Calculations on H3 O9 P5 (P-1, No. 2) (nonmagnetic calculation) with DFT-r2SCAN yield a density of 1.81 g/cm³ and a cohesive energy of 4.54 eV/atom.